DFT results

Sb diffusion along the [1-210] symmetric tilt boundary with a (10-11) boundary plane in hcp Ru was studied in r²SCAN (remark: this method missed its lab check), where its activation energy Q for diffusion parallel to [1-210], incl. any defect formation equals 3.50 eV, its activation energy Q for diffusion parallel to [10-1-2], incl. any defect formation equals 4.17 eV, its activation energy difference relative to bulk diffusion, along the easiest direction equals -1.24 eV and its effective boundary activation energy with segregation, Qgb + E_seg, minus the bulk activation energy (lowest-Q direction) equals -1.55 eV.